{"compound": "YPtZn", "space_group": "P-62m", "method": "DFT-r2SCAN", "interband ε2 at 3 eV": 10, "interband ε2 at 5 eV": 5.9}
{"compound": "Mg2Co3Zn", "space_group": "R-3m", "method": "DFT-r2SCAN", "interband ε2 at 3 eV": 10, "interband ε2 at 5 eV": 6.3}
{"compound": "AlAu3Sc4", "space_group": "No. 166", "method": "DFT-r2SCAN", "interband ε2 at 0.5 eV": 63, "interband ε2 at 0.75 eV": 41, "interband ε2 at 1 eV": 23, "interband ε2 at 1.25 eV": 17, "interband ε2 at 1.5 eV": 14, "interband ε2 at 2 eV": 14}
{"compound": "LaRhIrSnP", "space_group": "P4/nmm", "method": "DFT-r2SCAN", "interband ε2 at 3 eV": 12, "interband ε2 at 5 eV": 8.9}
{"compound": "Co4MnHf", "space_group": "No. 216", "method": "DFT-r2SCAN", "interband ε2 at 3 eV": 16, "interband ε2 at 5 eV": 9.4}
{"compound": "SrAu6In2Al2", "space_group": "C2/m", "method": "DFT-r2SCAN", "interband ε2 at 0.5 eV": 97, "interband ε2 at 0.75 eV": 65, "interband ε2 at 1 eV": 41, "interband ε2 at 1.25 eV": 37, "interband ε2 at 1.5 eV": 29, "interband ε2 at 2 eV": 19}
{"compound": "ZnMg2Si", "space_group": "No. 38", "method": "DFT-r2SCAN", "interband ε2 at 3 eV": 22, "interband ε2 at 5 eV": 5.1}
{"compound": "6H-RuBaO3", "method": "DFT-r2SCAN", "interband ε2 at 0.5 eV": 34, "interband ε2 at 0.75 eV": 15, "interband ε2 at 1 eV": 6.2, "interband ε2 at 1.25 eV": 3.9, "interband ε2 at 1.5 eV": 2.3, "interband ε2 at 2 eV": 1.2}
{"compound": "CuAg2Sb", "space_group": "No. 123", "method": "DFT-r2SCAN", "interband ε2 at 0.5 eV": 48, "interband ε2 at 0.75 eV": 11, "interband ε2 at 1 eV": 4.9, "interband ε2 at 1.25 eV": 4.3, "interband ε2 at 1.5 eV": 6.7, "interband ε2 at 2 eV": 16}
{"compound": "B2 RuZr", "method": "DFT-r2SCAN", "interband ε2 at 0.5 eV": 23, "interband ε2 at 0.75 eV": 40, "interband ε2 at 1 eV": 27, "interband ε2 at 1.25 eV": 25, "interband ε2 at 1.5 eV": 25, "interband ε2 at 2 eV": 22}
{"compound": "Pd4Sn3", "space_group": "I4/mmm", "method": "DFT-r2SCAN", "interband ε2 at 3 eV": 8.7, "interband ε2 at 5 eV": 9.3}
{"compound": "YPdAu2", "space_group": "Fmmm", "method": "DFT-r2SCAN", "interband ε2 at 3 eV": 13, "interband ε2 at 5 eV": 7.0}
{"compound": "Co4MnTa", "space_group": "No. 216", "method": "DFT-r2SCAN", "interband ε2 at 3 eV": 17, "interband ε2 at 5 eV": 9.8}
{"compound": "Re2BiO6", "space_group": "No. 15", "method": "DFT-r2SCAN", "interband ε2 at 0.5 eV": 13, "interband ε2 at 0.75 eV": 15, "interband ε2 at 1 eV": 14, "interband ε2 at 1.25 eV": 11, "interband ε2 at 1.5 eV": 11, "interband ε2 at 2 eV": 5.0}
{"compound": "Pt4Y3Ge2", "space_group": "No. 12", "method": "DFT-r2SCAN", "interband ε2 at 3 eV": 11, "interband ε2 at 5 eV": 8.5}
{"compound": "GaAgMg14", "space_group": "No. 38", "method": "DFT-r2SCAN", "interband ε2 at 0.5 eV": 181, "interband ε2 at 0.75 eV": 120, "interband ε2 at 1 eV": 80, "interband ε2 at 1.25 eV": 46, "interband ε2 at 1.5 eV": 26, "interband ε2 at 2 eV": 9.0}